Calculated properties

With DFT-PBEsol, we obtain for the V_As^{0} defect in rock-salt AlAs (space group Fm-3m, No. 225) (54 atoms per supercell) (remark: doubtful) an average DOS within approximately ±0.4 eV of the Fermi level of 0.302 states/eV per atom.
Calculations on the Zr_V defect (next to 4 Cr and 4 V) in V3Cr (space group Fm-3m, No. 225) (substituted fraction x = 1/24) with DFT-r2SCAN yield an average DOS within approximately ±0.4 eV of the Fermi level of 1.343 states/eV per atom.